Calculated properties

[rev-vdW-DF2] Li4TaBiNb2O12 (R3, No. 146), +3% uniaxial strain along [0001] (remark: doubtful): harmonic average of the effective mass of holes over crystal directions = 2.013 m0
[DFT-LDA] ordered W0.25Mo0.75O3, 2D slab: average electron effective mass = 0.30 m0
[DFT-LDA] ordered Zr0.5Ti0.5Si (Pmm2, No. 25): volume = 15.5 Å³/atom
[r²SCAN+rVV10] SnSi11 (C2) (remark: doubtful): average electron effective mass = 0.28 m0